{"formula": "Zn3V9O16", "sg": "C2", "xc": "r²SCAN+U", "volume per atom [Å^3/atom]": 11}